DFT results

Within LDA, B2 CoAl in Pm-3m, No. 221 is found to have a density of states within about 0.2 eV of the Fermi level of 0.516 states/eV per atom and a mean Fermi velocity of 3.110 10⁵ m/s.